Crystal, Space group, System, Method, Remark, Result, measured
NiSc2Mg2, "I4/mmm, tetragonal", "(001) biaxial strain, ε = +2%", HSE06, -, lowest q = 0 optical phonon frequency ν_opt (minus sign if imaginary) 102.2 1/cm, -
NbBiO4, "C2/c, monoclinic", "(001) biaxial strain, ε = +2%", MACE-MPA-0 (machine-learned potential), -, lowest q = 0 optical phonon frequency ν_opt (minus sign if imaginary) 53.84 1/cm, -
PtPdGe, "P63mc, hexagonal", -, PBEsol, -, lowest q = 0 optical phonon frequency ν_opt (minus sign if imaginary) 79.36 1/cm; basal-plane resistivity due to electron-phonon scattering at 300 K 7.474 micro-ohm cm; phonon-induced electrical resistivity in the c direction at 300 K 9.195 micro-ohm cm; EPC constant λ 0.247; electron mean free path λ (300 K) 14.71 nm, -
AuBa, "P63/mmc, hexagonal", -, PBEsol, -, lowest q = 0 optical phonon frequency ν_opt (minus sign if imaginary) 49.30 1/cm; phonon-induced electrical resistivity in the c direction at 300 K 14.53 micro-ohm cm, -
CuAgF6, "P312, trigonal", -, PET-OMat-S (machine-learned potential), -, lowest q = 0 optical phonon frequency ν_opt (minus sign if imaginary) 127.0 1/cm, -
Cs2CdO2, I4/mmm, -, MACE-MPA-0 (machine-learned potential), -, lowest q = 0 optical phonon frequency ν_opt (minus sign if imaginary) 52.23 1/cm, -
Sn2ZnY, "P4/nmm, tetragonal", "(001) biaxial strain, ε = +0.5%", PBEsol, -, lowest q = 0 optical phonon frequency ν_opt (minus sign if imaginary) 55.88 1/cm, -
Sr2OI2, Ibam, +2% biaxial strain in the (100) plane, r2SCAN+D4, -, lowest q = 0 optical phonon frequency ν_opt (minus sign if imaginary) 48.28 1/cm; one-third of the trace of the high-frequency dielectric tensor 3.678; directionally averaged long-wavelength refractive index 1.918, -
VSi2, "Fddd, orthorhombic", "(100) biaxial strain, ε_∥ = -1.5%, ε_⊥ = 0", SevenNet-l3i5 (machine-learned potential), -, lowest q = 0 optical phonon frequency ν_opt (minus sign if imaginary) 158.4 1/cm, -
L12 Pd3Ti, -, "(111) biaxial strain, ε = -1.5%", HSE06, -, lowest q = 0 optical phonon frequency ν_opt (minus sign if imaginary) 125.2 1/cm, -
NiNb, "P4/nmm, tetragonal", -, PET-OMat-S (machine-learned potential), -, lowest q = 0 optical phonon frequency ν_opt (minus sign if imaginary) 147.7 1/cm, -
YGe3, "Cmcm, orthorhombic", uniaxial [010] strain of -2%, CHGNet 0.3.0 (machine-learned potential), -, lowest q = 0 optical phonon frequency ν_opt (minus sign if imaginary) -26.36 1/cm, -
PdTiGe, "P-62m, hexagonal", "(0001) biaxial strain, ε = +2.4%", SevenNet-0 (machine-learned potential), -, lowest q = 0 optical phonon frequency ν_opt (minus sign if imaginary) 57.66 1/cm, -
Zr2Ge, "P4/nmm, tetragonal", -, vdW-DF2, -, lowest q = 0 optical phonon frequency ν_opt (minus sign if imaginary) 91.52 1/cm, -
VNO2F6, "Cmmm, orthorhombic", pressure: 2 GPa, HSE06+D3(BJ), -, lowest q = 0 optical phonon frequency ν_opt (minus sign if imaginary) 17.78 1/cm, -
GaCa3O, "Pm-3m, cubic", "(001) biaxial strain, ε = +0.8%", PBEsol, doubtful, lowest q = 0 optical phonon frequency ν_opt (minus sign if imaginary) 103.7 1/cm, -
GaInS2Se, "Cmc21, orthorhombic", uniaxial [010] strain of -0.75%, HSE06+D3(BJ), -, lowest q = 0 optical phonon frequency ν_opt (minus sign if imaginary) 42.47 1/cm, -
NiAs-type SnIr, -, "(11-20) biaxial strain, ε = +1.5%", PBEsol, -, lowest q = 0 optical phonon frequency ν_opt (minus sign if imaginary) 101.2 1/cm, -
ScLiCs2Cl6, "Fm-3m, cubic", -, PBEsol, -, lowest q = 0 optical phonon frequency ν_opt (minus sign if imaginary) 54.05 1/cm, -
Ga5In3P8, "P3m1, trigonal", -, PBEsol, -, lowest q = 0 optical phonon frequency ν_opt (minus sign if imaginary) 31.62 1/cm, -
AuMoZr2, "Fm-3m, cubic", -, MACE-MPA-0 (machine-learned potential), -, lowest q = 0 optical phonon frequency ν_opt (minus sign if imaginary) 131.3 1/cm, -
CuBaAs, "P-6m2, hexagonal", -, LDA, -, lowest q = 0 optical phonon frequency ν_opt (minus sign if imaginary) 102.1 1/cm, -
AlAg4Ti, "Cmmm, orthorhombic", -, HSE06, -, lowest q = 0 optical phonon frequency ν_opt (minus sign if imaginary) 19.08 1/cm, -
TaIrPtNi, I-4m2, -, BEEF-vdW, -, lowest q = 0 optical phonon frequency ν_opt (minus sign if imaginary) 112.1 1/cm, -
CuSnS3, R-3, -0.75% uniaxial strain along [0001], r2SCAN+D3(BJ), -, lowest q = 0 optical phonon frequency ν_opt (minus sign if imaginary) 66.24 1/cm, -
Zn5S2SeTe2, Cm, -, SevenNet-0 (machine-learned potential), -, lowest q = 0 optical phonon frequency ν_opt (minus sign if imaginary) 44.74 1/cm, -
IrVSb, "F-43m, cubic", pressure: 2.5 GPa, r²SCAN, -, lowest q = 0 optical phonon frequency ν_opt (minus sign if imaginary) 198.4 1/cm, -
alpha-Bi2O3, P21/c, +1.6% biaxial strain in the (001) plane, PBEsol, -, lowest q = 0 optical phonon frequency ν_opt (minus sign if imaginary) 40.33 1/cm; one-third of the trace of the high-frequency dielectric tensor 6.730; directionally averaged long-wavelength refractive index 2.594, unstrained Bi2O3 (P21/c): refractive index = 2.45 (at 589 nm)
Mg6CdS7, "R3m, rhombohedral", -, PBEsol, -, lowest q = 0 optical phonon frequency ν_opt (minus sign if imaginary) 30.32 1/cm, -
CsLaPbF6, P3, -, PBEsol, -, lowest q = 0 optical phonon frequency ν_opt (minus sign if imaginary) 34.42 1/cm; one-third of the trace of the high-frequency dielectric tensor 3.046; directionally averaged long-wavelength refractive index 1.745; double refraction (n_e − n_o) 0.024, -
AuZrGe2, "P4/mmm, tetragonal", -, HSE06, -, lowest q = 0 optical phonon frequency ν_opt (minus sign if imaginary) 71.16 1/cm, -
CaLi2GeSe2S2, "Fmm2, orthorhombic", -, r²SCAN, -, lowest q = 0 optical phonon frequency ν_opt (minus sign if imaginary) 97.32 1/cm, -